First-principles data

We ran r2SCAN on r2SCAN+rVV10 geometries on a surface Cu atom (bonded to 8 Cu, and to N of the adsorbate; 0.3 Å above the adsorbate-free surface's top heavy atom) beside intact adsorbed SiMe3(NMe2) on clean Cu(100) surface (surface concentration Γ = 0.99 nm⁻²) and found that its ground-state QTAIM charge of Cu is 0.16 e and its final-state Bader charge of Cu, including the core-hole charge is 0.64 e.